First-principles data

Formula; System; Theory; Remark; Initial-state chemical shift of the O 1s binding energy from its mean in the defect-free film [eV]; Initial-state oxygen 1s core-electron binding energy minus that of the same atom without the defect [eV]
low-density a-InGaZnO4 model with ρ = 5.53 g·cm⁻³; "O atom (bonded to 3 In and 1 Zn; 2.21 Å from the defect) at an O vacancy (charge +2; the missing O was bonded to 3 In and 1 Ga; nearest metals Ga at 2.1 Å, In at 2.4 Å, In at 2.4 Å, In at 2.6 Å and In at 3.1 Å)"; r²SCAN; "not checked against measurements; a learned potential made the glass; without the cell's charged background, about 0.2 eV higher per unit of positive charge; with the core hole its sign may differ"; 0.61; 0.84
a-InGaZnO (In:Ga:Zn = 1:1:4); "O atom (bonded to 1 In, 1 Ga and 2 Zn; 3.76 Å from the defect) at an O vacancy (charge +2; the missing O was bonded to 1 Ga and 3 Zn; nearest metals Zn at 2.2 Å, Zn at 2.4 Å, Ga at 2.4 Å, Zn at 2.6 Å and Ga at 3.1 Å)"; r²SCAN; "not checked against measurements; a learned potential made the glass; without the cell's charged background, about 0.2 eV higher per unit of positive charge; with the core hole its sign may differ"; 0.34; 0.03
a-InGaZnO (In:Ga:Zn = 3:1:2); "O atom (bonded to 3 In and 1 Zn; 3.29 Å from the defect) at interstitial H (charge +1; as a hydroxyl; nearest metals Zn at 2.5 Å, In at 2.5 Å, Zn at 2.7 Å, In at 2.8 Å and Ga at 3.5 Å)"; r²SCAN; "not checked against measurements; a learned potential made the glass; includes a lasting rearrangement of the glass; without the cell's charged background, about 0.2 eV higher per unit of positive charge; with the core hole its sign may differ"; 0.48; 0.29
indium gallium oxide (amorphous, 1 In per 5 Ga); "O atom (bonded to 3 Ga; 3.26 Å from the defect) at an O vacancy holding one H (charge -1; as H on metal; the missing O was bonded to 1 In and 3 Ga; nearest metals Ga at 1.5 Å, Ga at 2.1 Å, Ga at 2.1 Å, In at 2.3 Å and In at 3.5 Å)"; r²SCAN; "not checked against measurements; a learned potential made the glass; metals trap two of the electrons, and in HSE06 such forms are almost never as stable as charge +1; without the cell's charged background, about 0.2 eV higher per unit of positive charge; with the core hole its sign may differ"; -0.14; -0.25
a-InGaZnO (In:Ga:Zn = 4:2:3); "O atom (bonded to 2 In, 1 Ga and 1 Zn; 3.92 Å from the defect) at interstitial H (charge +1; as a hydroxyl; nearest metals Zn at 2.3 Å, In at 2.6 Å, In at 2.6 Å, Zn at 2.6 Å and In at 3.0 Å)"; r²SCAN; "not checked against measurements; a learned potential made the glass; the structure isn't a minimum in HSE06; includes a lasting rearrangement of the glass; without the cell's charged background, about 0.2 eV higher per unit of positive charge; with the core hole its sign may differ"; 0.16; -0.07
a-InGaZnO (In:Ga:Zn = 4:1:1); "O atom (bonded to 2 In, 1 Ga and 1 Zn; to 2 In and 1 Ga without the defect; 2.80 Å from the defect) at interstitial H (charge -1; as H on metal; nearest metals Zn at 1.8 Å, In at 1.8 Å, In at 2.8 Å, Ga at 2.9 Å and In at 3.0 Å)"; r²SCAN; "not checked against measurements; a learned potential made the glass; usually not the lowest form at this charge; without the cell's charged background, about 0.2 eV higher per unit of positive charge; with the core hole its sign may differ"; 0.55; 0.43
a-InGaZnO (In:Ga:Zn = 1:4:1); "O atom (bonded to 3 Ga; 3.27 Å from the defect) at an O vacancy holding one H (charge -1; as H on metal; the missing O was bonded to 1 In and 2 Ga; nearest metals Ga at 1.7 Å, In at 1.8 Å, Ga at 2.3 Å, Ga at 3.2 Å and Ga at 3.3 Å)"; r²SCAN; "not checked against measurements; a learned potential made the glass; metals trap two of the electrons, and in HSE06 such forms are almost never as stable as charge +1; without the cell's charged background, about 0.2 eV higher per unit of positive charge; with the core hole its sign may differ"; -0.63; 0.14
a-InGaZnO (In:Ga:Zn = 2:1:2); "O atom (bonded to 1 In, 2 Ga and 1 Zn; 3.73 Å from the defect) at interstitial H (charge +1; as a hydroxyl; nearest metals Ga at 2.3 Å, Zn at 2.4 Å, Ga at 2.5 Å, Ga at 2.9 Å and In at 3.3 Å)"; r²SCAN; "not checked against measurements; a learned potential made the glass; includes a lasting rearrangement of the glass; without the cell's charged background, about 0.2 eV higher per unit of positive charge; with the core hole its sign may differ"; 0.84; -0.05
a-InGaZnO (In:Ga:Zn = 1:3:6); "O atom (bonded to 4 Zn; 3.12 Å from the defect) at interstitial H (charge -1; as H on metal; nearest metals Zn at 1.6 Å, Zn at 1.7 Å, Ga at 2.3 Å, Zn at 2.9 Å and Zn at 3.0 Å)"; r²SCAN; "not checked against measurements; a learned potential made the glass; usually not the lowest form at this charge; without the cell's charged background, about 0.2 eV higher per unit of positive charge; with the core hole its sign may differ"; -0.15; 0.06
indium zinc oxide (amorphous, 1 In per 2 Zn); "O atom (bonded to 1 In and 3 Zn; 3.97 Å from the defect) at an O vacancy (charge 0; the missing O was bonded to 4 In; nearest metals In at 1.7 Å, In at 1.8 Å, In at 2.5 Å, Zn at 2.9 Å and In at 2.9 Å)"; r²SCAN; "not checked against measurements; a learned potential made the glass; includes a lasting rearrangement of the glass; with the core hole its sign may differ"; 0.25; 0.20
amorphous Ga2O3; "O atom (bonded to 3 Ga; 3.95 Å from the defect) at interstitial H (charge -1; as H on metal; nearest metals Ga at 1.5 Å, Ga at 1.9 Å, Ga at 2.9 Å, Ga at 3.2 Å and Ga at 3.3 Å)"; r²SCAN; "not checked against measurements; a learned potential made the glass; usually not the lowest form at this charge; without the cell's charged background, about 0.2 eV higher per unit of positive charge; with the core hole its sign may differ"; -0.45; -0.08
amorphous In-Ga-Zn oxide (In:Ga:Zn = 1:2:1); "O atom (bonded to 2 Ga and 1 Zn; 2.87 Å from the defect) at an O vacancy (charge +2; the missing O was bonded to 2 In and 1 Ga; nearest metals Ga at 2.0 Å, In at 2.0 Å, In at 2.9 Å, In at 3.4 Å and Ga at 3.5 Å)"; r²SCAN; "not checked against measurements; a learned potential made the glass; includes a lasting rearrangement of the glass; without the cell's charged background, about 0.2 eV higher per unit of positive charge; with the core hole its sign may differ"; 0.18; 0.11
a-InGaZnO (In:Ga:Zn = 5:1:3); "O atom (bonded to 4 In; 3.84 Å from the defect) at interstitial H (charge +1; as a hydroxyl; nearest metals In at 2.5 Å, In at 2.7 Å, Zn at 2.8 Å, In at 2.9 Å and In at 3.0 Å)"; r²SCAN; "not checked against measurements; a learned potential made the glass; without the cell's charged background, about 0.2 eV higher per unit of positive charge; with the core hole its sign may differ"; 0.51; -0.01
gallium zinc oxide (amorphous, 1 Ga per 5 Zn); "O atom (bonded to 4 Zn; 3.12 Å from the defect) at interstitial H (charge +1; as a hydroxyl; nearest metals Zn at 2.4 Å, Zn at 2.5 Å, Zn at 2.5 Å, Zn at 2.6 Å and Zn at 2.6 Å)"; r²SCAN; "not checked against measurements; a learned potential made the glass; without the cell's charged background, about 0.2 eV higher per unit of positive charge; with the core hole its sign may differ"; 0.15; 0.13
amorphous In-Ga oxide (In:Ga = 1:2); "O atom (bonded to 1 In and 2 Ga; 3.49 Å from the defect) at an O vacancy (charge 0; the missing O was bonded to 1 In and 3 Ga; nearest metals In at 1.8 Å, Ga at 1.9 Å, Ga at 2.3 Å, Ga at 2.3 Å and Ga at 3.2 Å)"; r²SCAN; "not checked against measurements; a learned potential made the glass; with the core hole its sign may differ"; 0.12; 0.03
indium gallium oxide (amorphous, 3 In per 1 Ga); "O atom (bonded to 2 In and 1 Ga; 3.58 Å from the defect) at interstitial H (charge -1; as a hydroxyl; nearest metals In at 2.6 Å, In at 2.8 Å, In at 2.8 Å, In at 2.9 Å and Ga at 3.0 Å)"; r²SCAN; "not checked against measurements; a learned potential made the glass; the structure isn't a minimum in HSE06; it may ionize in a larger cell; metals trap two of the electrons, and in HSE06 such forms are almost never as stable as charge +1; includes a lasting rearrangement of the glass; without the cell's charged background, about 0.2 eV higher per unit of positive charge; with the core hole its sign may differ"; -0.29; 0.06
a-InGaZnO (In:Ga:Zn = 3:1:1); "O atom (bonded to 1 In, 1 Ga and 1 Zn; 3.16 Å from the defect) at an O vacancy (charge 0; the missing O was bonded to 2 In and 2 Zn; nearest metals In at 1.7 Å, Zn at 2.1 Å, In at 2.2 Å, Zn at 2.6 Å and Ga at 3.2 Å)"; r²SCAN; "not checked against measurements; a learned potential made the glass; with the core hole its sign may differ"; 0.21; 0.08
a-InGaZnO (In:Ga:Zn = 2:1:1); "O atom (bonded to 3 In; 3.04 Å from the defect) at an O vacancy (charge +2; the missing O was bonded to 3 In; nearest metals In at 2.2 Å, In at 2.5 Å, Ga at 2.7 Å, Zn at 2.7 Å and Zn at 2.8 Å)"; r²SCAN; "not checked against measurements; a learned potential made the glass; includes a lasting rearrangement of the glass; without the cell's charged background, about 0.2 eV higher per unit of positive charge; with the core hole its sign may differ"; 0.07; 0.50